DFT (PBEsol) predicts that ordered Au2In0.5Ga0.5 in C2 has a mean bond length between the Ga site and its 12 nearest neighbours of 3.027 Å.